Simulation summary

According to r2SCAN, CaRh4B (space group P6/mmm) has a permittivity at 633 nm (ε1) of -9.9 and a permittivity at 633 nm (ε2) of 23. According to r2SCAN, Na5IBr4 (space group I4/mmm) has a r2SCAN gap without the coupling of 4.63 eV. According to r2SCAN+rVV10, SnCs3PS7 (space group P-1) has a distance to the next valence band of 0.01 eV. At the r2SCAN level, CuLa3O (space group Pnma) shows an electrons per atom (filled shells, La 5d) of 2.1, a band centre from the Fermi level (filled shells, La 5d) of -1.61 eV, an electrons per atom (filled shells, La 4f) of 0.1, a band centre from the Fermi level (filled shells, La 4f) of -2.06 eV, an electrons per atom (filled shells, Cu 3d) of 9.6 and a band centre from the Fermi level (filled shells, Cu 3d) of -3.25 eV. According to r2SCAN, CsSbP2O8 (space group P-3) has an elastic constant (C11) of 97.9 GPa, an elastic constant (C12) of 6.0 GPa, an elastic constant (C13) of 17.7 GPa, an elastic constant (C33) of 39.3 GPa, an elastic constant (C44) of 23.0 GPa and an elastic constant (C14) of -1.5 GPa. According to HSE06, UCu2NaCl8 (space group P-1) has a sizes of the largest moments within atomic spheres (U) of 1.86 μB and a sizes of the largest moments within atomic spheres (Cu) of 0.37 μB. At the r2SCAN+rVV10 shifted to the HSE06 gap level, NbK3Se4 (space group Pnma) shows a calculated onset above band gap of 0.23 eV, an onset of direct absorption at 10 per μm of 3.01 eV, a direct absorption at 589 nm of 0.00 per μm and an efficiency of an ideal solar cell 0.5 μm thick by direct absorption of 5.8 %. At the r2SCAN+rVV10 level, C12H30Cl2N2NiO6 (space group P-1) shows an electrons per atom (filled shells, C 2p) of 2.8, a band centre from the valence band top (filled shells, C 2p) of -5.90 eV, an electrons per atom (filled shells, O 2p) of 4.7, a band centre from the valence band top (filled shells, O 2p) of -4.95 eV, an electrons per atom (filled shells, Cl 3p) of 5.6 and a band centre from the valence band top (filled shells, Cl 3p) of -1.92 eV.